Simulation summary

When Ti4Si2PbGe (Pmmm) ((1+1) SL) is calculated with DFT (PBEsol) (remark: doubtful: the cell's symmetry or starting geometry may have kept it from a lower structure), the density of states within about 0.4 eV of the Fermi level is 0.739 states/eV per atom.

We ran MACE-MPA-0+D3(BJ) (machine-learned potential) on ordered Al0.5Ga0.5As (P3m1) ((2+2) SL) and found that its bulk modulus is 83 GPa.

When marcasite-type FeSe2 is calculated with GW (G0W0@PBE), the calculated band gap is 0.64 eV. Experiment gives it a band gap of 0.9 eV.

When a sheet of WO2 (double layer, interlayer rotation 180°, O–O eclipsed across the interface) is calculated with DFT (PBE), the ionization potential is 6.34 eV.